DFT results

GaAl2N3 (Cm), Cm order with 44% unlike pairs; PET-OMAD-S (machine-learned potential); atomic volume: 10.8 Å³ per atom
ordered CoNiGe0.5Si1.5 (No. 6); PW91; calculated electronic band gap: 0.00 eV
CsPbSnI5 (No. 69), +1% uniaxial strain along [010]; revPBE+D3(BJ); atomic volume: 40.6 Å³ per atom
Sr2LaIn (No. 225); WC; calculated electronic band gap: 0.00 eV